First-principles data

r2SCAN predicts that monoclinic Ga2AlBN4 in Cm, No. 8 has a hole mass (harmonic mean over directions) of 0.719 m_e.
WC gives YSc3In2N6 in Cm (-2.25% uniaxial strain along [100]) a hole mass (harmonic mean over directions) of 0.669 m_e.
PBE gives monoclinic ordered Zr0.5Ti0.5O2 in C2/m, No. 12 (-1.5% (001) biaxial strain, out-of-plane dimension fixed) (remark: doubtful) a hole mass (harmonic mean over directions) of 2.093 m_e and an energy relative to the unstrained cell of 7.905 meV/atom.
GLLB-SC gives trigonal ordered InSe0.25S0.75 in P-3m1, No. 164 ((0001) plane strained biaxially by +2%) a hole mass (harmonic mean over directions) of 0.283 m_e.
PBE gives Zn6S3SeTe2 in P3m1 (-0.8% biaxial strain in the (0001) plane) a hole mass (harmonic mean over directions) of 0.310 m_e.
LDA predicts that orthorhombic Cs2Pb2Cl3Br3 in Pmmm, No. 47 (+2.4% axial strain along [010] at fixed cross-section) has a hole mass (harmonic mean over directions) of 0.161 m_e.
r²SCAN+D3(BJ) predicts that delafossite ScCuO2 in R-3m (+2.25% shear strain between [11-20] and [1-100]) (remark: doubtful) has a hole mass (harmonic mean over directions) of 0.937 m_e.
r²SCAN+D3(BJ) gives tetragonal ordered Rb0.6Na0.4Br in I4/mmm, No. 139 ((001) plane strained biaxially by +4.5%) a hole mass (harmonic mean over directions) of 1.848 m_e, an energy relative to the unstrained cell of 16.17 meV/atom and a mean in-plane stress, positive in tension of 1.426 GPa.
r2SCAN gives Ba2HfTiO6 in P4/mmm (at 8 GPa) a hole mass (harmonic mean over directions) of 1.235 m_e.
WC predicts that tetragonal Pb2HfTiO6 in P4/mmm, No. 123 (remark: doubtful) has a hole mass (harmonic mean over directions) of 0.448 m_e.
PBE predicts that BaSrCaMgSi2O8 in P3m1 (-1.5% uniaxial strain along [0001]) (remark: doubtful) has a hole mass (harmonic mean over directions) of 2.916 m_e.
PBE predicts that LiAlTi2O6 in P4/mmm (remark: doubtful) has a hole mass (harmonic mean over directions) of 1.686 m_e.
PBEsol gives monoclinic ordered Hf0.5Ti0.5Se2 in P21/m, No. 11 (remark: doubtful: the gap is so narrow that the bands may be inverted) a hole mass (harmonic mean over directions) of 0.220 m_e.
r2SCAN predicts that cubic LiBr in Fm-3m, No. 225 (lattice parameters set to LiCl values) has a hole mass (harmonic mean over directions) of 0.844 m_e.
PBEsol predicts that rutile GeO2 in P42/mnm (at 3 GPa) has a hole mass (harmonic mean over directions) of 1.250 m_e.
r2SCAN gives ferroelectric LiTaO3 in R3c (+1.5% uniaxial strain along [11-20], other dimensions held) (remark: doubtful) a hole mass (harmonic mean over directions) of 2.140 m_e.